At the r2SCAN level, diffusion of the pair of substitutional S and a vacancy on Al sites along the coincidence interface of Al3Sc(111) with O-terminated α-quartz SiO2(0001) (lattices matched 3:4 by surface cells, in-plane rotation 30°, SiO$_2$ lattice strained to fit by 1.7% and 1.7%) (remark: this method missed its lab check; an idealized interface; a lower structure may exist) shows a migration barrier (along [10-1]) of 2.98 eV, a migration barrier (along [-12-1]) of 2.98 eV, a migration barrier in the easiest direction minus the bulk's of 1.57 eV and a migration barrier in the easiest direction minus the bulk's, plus the segregation energy of -2.58 eV.
According to optB86b-vdW on r²SCAN geometries, vacancy-assisted zinc migration in tantalum diboride (P6/mmm) (on the Ta sublattice, in a pair with one Ta vacancy) (remark: not checked against measurements; an upper bound; activation energies built on it missed their lab check) has a migration barrier (within the (001) plane) of 5.23 eV, a upper bound on the migration barrier (in all three dimensions) of 7.56 eV and a top of the highest hop in which the guest moves (above the lowest guest-vacancy pair) of 0.06 eV.
According to RPBE, diffusion of the pair of substitutional Mn and a vacancy on Ru sites along the Σ3 (112)[1-10] symmetric tilt grain boundary in CsCl-type RuAl (remark: not checked against measurements) has a migration barrier (along [1-10]) of 2.18 eV.
According to RPBE, diffusion of the interstitial B along the (211) twin boundary in C11b MoSi2 (remark: not checked against measurements; some host atoms leave their sites in the lowest form) has a migration barrier (along [1-20]) of 1.01 eV, a migration barrier (along [21-5]) of 1.01 eV, a migration barrier in the easiest direction minus the bulk's of -0.79 eV and a migration barrier in the easiest direction minus the bulk's, plus the segregation energy of -1.94 eV.
At the r2SCAN level, diffusion of the W self-interstitial along the (103)[010] symmetric tilt grain boundary in C11b WSi2 (remark: not checked against measurements) shows a migration barrier (along [010]) of 2.39 eV.
According to PBEsol on r²SCAN geometries, vacancy-assisted tungsten migration in niobium disilicide (P6$_2$22) (on the Nb sublattice, in a pair with one Nb vacancy) (remark: not checked against measurements; activation energies built on it missed their lab check) has a migration barrier (in all three dimensions) of 5.41 eV and a top of the highest hop in which the guest moves (above the lowest guest-vacancy pair) of 5.41 eV.
At the PBEsol on r²SCAN geometries level, Nb migration by the vacancy mechanism in TiSi (Pnma) (on Ti's site, paired with a vacancy of Ti, axes b < c < a) (remark: not checked against measurements; activation energies built on it missed their lab check) shows a migration barrier (along [010]) of 3.88 eV, a upper bound on the migration barrier (in all three dimensions) of 4.38 eV and a top of the highest hop in which the guest moves (above the lowest guest-vacancy pair) of 3.88 eV.
According to optB86b-vdW on r²SCAN geometries, vacancy-assisted yttrium migration in rhodium (Fm$\bar{3}$m) (on the Rh sublattice, in a pair with one Rh vacancy) (remark: not checked against measurements) has a migration barrier (in all three dimensions) of 1.81 eV, a top of the highest hop in which the guest moves (above the lowest guest-vacancy pair) of 0.44 eV and a solute-vacancy binding energy (positive if they attract) of 0.51 eV.
At the PBEsol level, diffusion of the interstitial F along the Σ5 (310)[001] symmetric tilt grain boundary in L12 Al3Sc (remark: not checked against measurements) shows a migration barrier (along [1-30]) of 1.23 eV.
According to PBEsol on r²SCAN geometries, Ge migration by the vacancy mechanism in Ta2C (P-3m1) (on Ta's site, paired with a vacancy of Ta) (remark: not checked against measurements; activation energies built on it missed their lab check) has a migration barrier (within the (001) plane) of 4.27 eV, a upper bound on the migration barrier (in all three dimensions) of 5.65 eV and a top of the highest hop in which the guest moves (above the lowest guest-vacancy pair) of 4.27 eV.
According to PBEsol, diffusion of the interstitial O along the (101) twin boundary in MnP-type NiSi (remark: not checked against measurements; some host atoms leave their sites in the lowest form) has a migration barrier (along [010]) of 1.40 eV, a migration barrier (along [-101]) of 1.56 eV, a migration barrier in the easiest direction minus the bulk's of 0.85 eV and a migration barrier in the easiest direction minus the bulk's, plus the segregation energy of -0.89 eV.
According to r2SCAN, Ir migration by the vacancy mechanism in Ni2Al3 (P-3m1) (on Ni's site, paired with a vacancy of Ni) (remark: not checked against measurements; activation energies built on it missed their lab check) has a migration barrier (within the (001) plane) of 3.20 eV, a upper bound on the migration barrier (in all three dimensions) of 3.30 eV and a top of the highest hop in which the guest moves (above the lowest guest-vacancy pair) of 3.20 eV.
According to r2SCAN, interstitial indium (In$_{i}$) diffusion in zinc-blende ZnS (F$\bar{4}$3m) (path: the lowest for long-range travel, charge +1) (remark: not checked against measurements) has a migration barrier of 0.39 eV.
At the r2SCAN level, vacancy-assisted calcium migration in platinum dialuminide (Fm$\bar{3}$m) (on the Al sublattice, in a pair with one Al vacancy) (remark: not checked against measurements; activation energies built on it missed their lab check) shows a migration barrier (in all three dimensions) of 1.16 eV and a top of the highest hop in which the guest moves (above the lowest guest-vacancy pair) of 1.16 eV.
At the r2SCAN level, vacancy-assisted cobalt migration in trinickel silicide (Pm$\bar{3}$m) (on the Ni sublattice, in a pair with one Ni vacancy) (remark: not checked against measurements; an upper bound; activation energies built on it missed their lab check) shows a migration barrier (in all three dimensions) of 1.16 eV and a top of the highest hop in which the guest moves (above the lowest guest-vacancy pair) of 1.07 eV.
At the PBEsol on r²SCAN geometries level, vacancy-assisted titanium migration in vanadium aluminum carbide (P6$_3$/mmc) (on the Al sublattice, in a pair with one Al vacancy) (remark: not checked against measurements; activation energies built on it missed their lab check) shows a migration barrier (within the (001) plane) of 1.01 eV and a top of the highest hop in which the guest moves (above the lowest guest-vacancy pair) of 1.01 eV.
According to PBEsol, diffusion of the substitutional S–Al-vacancy pair along the Σ3 (111)[1$\bar{1}$0] STGB of CsCl-type RhAl (remark: not checked against measurements) has a migration barrier (along [1-10]) of 1.46 eV, a migration barrier (along [11-2]) of 1.46 eV, a migration barrier in the easiest direction minus the bulk's of -0.66 eV and a migration barrier in the easiest direction minus the bulk's, plus the segregation energy of -2.68 eV.
According to r2SCAN, vacancy-assisted vanadium migration in niobium carbide (Fm$\bar{3}$m) (on the Nb sublattice, in a pair with one Nb vacancy) (remark: not checked against measurements; activation energies built on it missed their lab check) has a migration barrier (in all three dimensions) of 4.48 eV and a top of the highest hop in which the guest moves (above the lowest guest-vacancy pair) of 3.60 eV.
According to PBEsol on r²SCAN geometries, vacancy-assisted gold migration in molybdenum monocarbide (P$\bar{6}$m2) (on the Mo sublattice, in a pair with one Mo vacancy) (remark: not checked against measurements; activation energies built on it missed their lab check) has a migration barrier (within the (001) plane) of 3.69 eV, a upper bound on the migration barrier (in all three dimensions) of 4.11 eV and a top of the highest hop in which the guest moves (above the lowest guest-vacancy pair) of 3.10 eV.
At the r2SCAN level, interstitial tungsten (W$_{i}$) diffusion in diniobium nitride (P$\bar{3}$1m) (remark: not checked against measurements; a lower path may be missing) shows a migration barrier (within the (001) plane) of 2.26 eV and a upper bound on the migration barrier (in all three dimensions) of 2.43 eV.
According to optB86b-vdW on r²SCAN geometries, interstitial chromium (Cr$_{i}$) diffusion in tantalum nitride (P$\bar{6}$2m) (remark: not checked against measurements; a lower path may be missing) has a migration barrier (along [001]) of 1.16 eV and a migration barrier (in all three dimensions) of 1.38 eV.
According to r2SCAN, interstitial zinc (Zn$_{i}$) diffusion in niobium diboride (P6/mmm) (remark: not checked against measurements; the ideal crystal is unstable in this method) has a migration barrier (in all three dimensions) of 3.44 eV, a solution energy at the highest saddle (against bulk Zn) of 10.81 eV, an energy of the true interstitial above the lowest form, where it takes a host atom's site of 3.24 eV and a migration barrier as a true interstitial, never resting on a host atom's site of 0.20 eV.
At the PBEsol on r²SCAN geometries level, vacancy-assisted germanium migration in titanium disilicide (Cmcm) (on the Si site, paired with a V_Si, axes a < c < b) (remark: not checked against measurements; activation energies built on it missed their lab check) shows a migration barrier (within the (010) plane) of 0.88 eV, a upper bound on the migration barrier (in all three dimensions) of 2.00 eV and a top of the highest hop in which the guest moves (above the lowest guest-vacancy pair) of 0.68 eV.
At the PBEsol level, V$_{Be}$-mediated Mg$_{Be}$ diffusion in α-beryllium oxide (path: the lowest for long-range travel within one plane, charge -2) (remark: not checked against measurements) shows a migration barrier of 1.60 eV.